Computed values

Si₂H₆ on Ni-terminated δ-Ni₂Si(100) (b < a < c setting) with 5.7 CO nm⁻² preadsorbed, 1.05 nm² cell
functional: rev-vdW-DF2
remark: an adsorbate has partly split; it may split as it lands
shortest bond from adsorbate Si to surface Ni: 2.32 Å
shortest bond from adsorbate Si to surface Si: 2.69 Å
shortest bond from adsorbate H to surface Ni: 1.53 Å
longest Si-H bond length within the adsorbate: 1.78 Å
Si-Si bond length within the adsorbate: 2.92 Å